| formula | symmetry | system | theory | remark | energy relative to the R3m order with 38% unlike pairs [meV/atom] |
|---|---|---|---|---|---|
| In3Ga5As8 | R3m | R3m order with 25% unlike pairs | HSE06 | doubtful: it includes the strain energy of another functional's geometry | -0.485 |